At the DFT-LDA level, vacancy-containing BaTiO3 perovskite (1 Ti-site and 2 O-site vacancies in 8 formula units) (most stable configuration found, fully relaxed cell) (remark: not checked against measurements) shows an energy relative to 0.875 perovskite BaTiO3 + 0.125 rock-salt BaO of 273.9 meV per formula unit.